Calculations on an O atom (bonded to 3 Ga; 2.67 Å from the defect) at an O vacancy with one H 3.0 Å away (charge -1; as H on metal; the missing O was bonded to 3 Ga; the metals nearest to the vacant site are Ga at 1.5 Å, Ga at 1.8 Å, Ga at 2.3 Å, Ga at 3.2 Å and Ga at 3.5 Å) in Ga2O3 (amorphous) with r2SCAN meta-GGA (remark: not checked against measurements; a learned potential made the glass; metals trap two of the electrons; without the cell's charged background, about 0.2 eV higher per unit of positive charge; with the core hole its sign may differ) yield an initial-state O 1s binding-energy shift (relative to its element's mean in the defect-free film) of 0.03 eV and an initial-state O 1s binding-energy shift (relative to the same atom without the defect) of 0.11 eV. Calculations on an O atom (bonded to 4 In; 3.53 Å from the defect) at interstitial H (charge +1; as a hydroxyl; nearest metals In at 2.4 Å, In at 2.6 Å, In at 2.7 Å, Ga at 2.8 Å and Ga at 2.8 Å) in amorphous 4:1:1 indium-gallium-zinc oxide with r2SCAN meta-GGA (remark: not checked against measurements; a learned potential made the glass; includes a lasting rearrangement of the glass; without the cell's charged background, about 0.2 eV higher per unit of positive charge; with the core hole its sign may differ) yield an initial-state O 1s binding-energy shift (relative to its element's mean in the defect-free film) of -0.56 eV and an initial-state O 1s binding-energy shift (relative to the same atom without the defect) of 0.04 eV. With r2SCAN meta-GGA, we obtain for an O atom (bonded to 1 In and 2 Ga; 2.73 Å from the defect) at an O vacancy holding two H (charge +2; as one H on metal and a hydroxyl; the missing O was bonded to 2 In and 2 Ga; nearest metals Ga at 1.7 Å, In at 2.3 Å, In at 2.4 Å, Ga at 2.6 Å and In at 3.5 Å) in amorphous In-Ga-Zn oxide (In:Ga:Zn = 3:2:1) (remark: not checked against measurements; a learned potential made the glass; without the cell's charged background, about 0.2 eV higher per unit of positive charge; with the core hole its sign may differ) an initial-state O 1s binding-energy shift (relative to its element's mean in the defect-free film) of 0.32 eV and an initial-state O 1s binding-energy shift (relative to the same atom without the defect) of 0.06 eV. With r2SCAN meta-GGA, we obtain for an O atom (bonded to 1 In and 3 Zn; 3.38 Å from the defect) at an O vacancy holding one H (charge +1; as H on metal; the missing O was bonded to 4 Zn; nearest metals Zn at 1.9 Å, Zn at 1.9 Å, Zn at 2.4 Å, Zn at 3.1 Å and Zn at 3.2 Å) in amorphous In-Zn oxide (In:Zn = 1:2) (remark: not checked against measurements; a learned potential made the glass; without the cell's charged background, about 0.2 eV higher per unit of positive charge; with the core hole its sign may differ) an initial-state O 1s binding-energy shift (relative to its element's mean in the defect-free film) of 0.33 eV and an initial-state O 1s binding-energy shift (relative to the same atom without the defect) of 0.07 eV. With r2SCAN meta-GGA, we obtain for an O atom (neighbours Ga at 1.83 Å (which has 4 O), Zn at 1.96 Å (4 O), In at 2.13 Å (6 O); 2.18 Å from the defect) at an O vacancy holding one H (charge +1; as H on metal; the missing O was bonded to 1 In, 2 Ga and 1 Zn; nearest metals Ga at 2.0 Å, Zn at 2.1 Å, In at 2.3 Å, Ga at 2.4 Å and Ga at 3.4 Å) in amorphous In-Ga-Zn oxide (In:Ga:Zn = 2:3:1) (remark: not checked against measurements; a learned potential made the glass; includes a lasting rearrangement of the glass; without the cell's charged background, about 0.2 eV higher per unit of positive charge; with the core hole its sign may differ) an initial-state O 1s binding-energy shift (relative to its element's mean in the defect-free film) of -0.22 eV and an initial-state O 1s binding-energy shift (relative to the same atom without the defect) of 0.32 eV. Calculations on an O atom (bonded to 2 In and 2 Ga; 3.95 Å from the defect) at an O vacancy (charge 0; the missing O was bonded to 2 In and 2 Ga; nearest metals In at 1.8 Å, Ga at 2.1 Å, Ga at 2.1 Å, In at 2.6 Å and Ga at 3.3 Å) in non-crystalline In-Ga oxide of metal composition In:Ga = 1:2 with r2SCAN meta-GGA (remark: not checked against measurements; a learned potential made the glass; with the core hole its sign may differ) yield an initial-state O 1s binding-energy shift (relative to its element's mean in the defect-free film) of -0.12 eV and an initial-state O 1s binding-energy shift (relative to the same atom without the defect) of 0.06 eV. With r2SCAN meta-GGA, we obtain for an O atom (bonded to 1 In and 2 Ga; 2.89 Å from the defect) at an O vacancy holding one H (charge -1; as H on metal; the missing O was bonded to 3 In and 1 Ga; nearest metals Ga at 1.5 Å, In at 2.4 Å, In at 2.4 Å, In at 2.5 Å and Ga at 3.6 Å) in non-crystalline In-Ga oxide of metal composition In:Ga = 1:1 (remark: not checked against measurements; a learned potential made the glass; it may ionize in a larger cell; metals trap two of the electrons, and in HSE06 such forms are almost never as stable as charge +1; without the cell's charged background, about 0.2 eV higher per unit of positive charge; with the core hole its sign may differ) an initial-state O 1s binding-energy shift (relative to its element's mean in the defect-free film) of 0.55 eV and an initial-state O 1s binding-energy shift (relative to the same atom without the defect) of -0.10 eV. Calculations on an O atom (bonded to 2 Ga and 2 Zn; to 2 Ga and 1 Zn without the defect; 3.85 Å from the defect) at an O vacancy with one H 2.3 Å away (charge -1; as H on metal; the missing O was bonded to 2 Ga and 1 Zn; the metals nearest to the vacant site are Ga at 1.6 Å, Ga at 1.8 Å, Zn at 2.5 Å, Zn at 2.9 Å and Zn at 3.3 Å) in non-crystalline Ga-Zn oxide of metal composition Ga:Zn = 1:5 with r2SCAN meta-GGA (remark: not checked against measurements; a learned potential made the glass; metals trap two of the electrons, and in HSE06 such forms are almost never as stable as charge +1; without the cell's charged background, about 0.2 eV higher per unit of positive charge; with the core hole its sign may differ) yield an initial-state O 1s binding-energy shift (relative to its element's mean in the defect-free film) of -0.23 eV and an initial-state O 1s binding-energy shift (relative to the same atom without the defect) of -0.14 eV. Calculations on an O atom (bonded to 3 Ga; to 3 Ga and 1 Zn without the defect; 2.78 Å from the defect) at an O vacancy holding one H (charge -1; as H on metal; the missing O was bonded to 1 Ga and 3 Zn; nearest metals Zn at 1.7 Å, Zn at 1.9 Å, Ga at 2.2 Å, Zn at 2.6 Å and Ga at 3.2 Å) in amorphous Ga-Zn oxide (Ga:Zn = 1:1) with r2SCAN meta-GGA (remark: not checked against measurements; a learned potential made the glass; metals trap two of the electrons; without the cell's charged background, about 0.2 eV higher per unit of positive charge; with the core hole its sign may differ) yield an initial-state O 1s binding-energy shift (relative to its element's mean in the defect-free film) of -0.30 eV and an initial-state O 1s binding-energy shift (relative to the same atom without the defect) of -0.15 eV. With r2SCAN meta-GGA, we obtain for an O atom (bonded to 1 In, 1 Ga and 2 Zn; 3.16 Å from the defect) at an O vacancy (charge +2; the missing O was bonded to 2 In and 1 Ga; nearest metals Ga at 2.0 Å, In at 2.2 Å, In at 2.5 Å, Ga at 3.3 Å and Zn at 3.6 Å) in amorphous 2:1:2 indium-gallium-zinc oxide (remark: not checked against measurements; a learned potential made the glass; includes a lasting rearrangement of the glass; without the cell's charged background, about 0.2 eV higher per unit of positive charge; with the core hole its sign may differ) an initial-state O 1s binding-energy shift (relative to its element's mean in the defect-free film) of 0.34 eV and an initial-state O 1s binding-energy shift (relative to the same atom without the defect) of -0.14 eV. With r2SCAN meta-GGA, we obtain for an O atom (neighbours Zn at 1.90 Å (which has 3 O), Zn at 1.95 Å (4 O), Zn at 1.98 Å (4 O), Zn at 2.04 Å (4 O); 2.84 Å from the defect) at interstitial H (charge -1; as H on metal; nearest metals Zn at 1.6 Å, Zn at 1.7 Å, Zn at 2.8 Å, Zn at 2.8 Å and Ga at 2.9 Å) in amorphous 1:3:6 indium-gallium-zinc oxide (remark: not checked against measurements; a learned potential made the glass; usually not the lowest form at this charge; includes a lasting rearrangement of the glass; without the cell's charged background, about 0.2 eV higher per unit of positive charge; with the core hole its sign may differ) an initial-state O 1s binding-energy shift (relative to its element's mean in the defect-free film) of -0.81 eV and an initial-state O 1s binding-energy shift (relative to the same atom without the defect) of -0.65 eV. With r2SCAN meta-GGA, we obtain for an O atom (bonded to 2 In and 1 Ga; 3.99 Å from the defect) at interstitial H (charge -1; as a hydroxyl; nearest metals In at 2.5 Å, Ga at 2.7 Å, In at 2.8 Å, In at 2.8 Å and In at 3.1 Å) in amorphous In-Ga oxide (In:Ga = 3:1) (remark: not checked against measurements; a learned potential made the glass; metals trap two of the electrons, and in HSE06 such forms are almost never as stable as charge +1; without the cell's charged background, about 0.2 eV higher per unit of positive charge; with the core hole its sign may differ) an initial-state O 1s binding-energy shift (relative to its element's mean in the defect-free film) of -0.08 eV and an initial-state O 1s binding-energy shift (relative to the same atom without the defect) of 0.09 eV.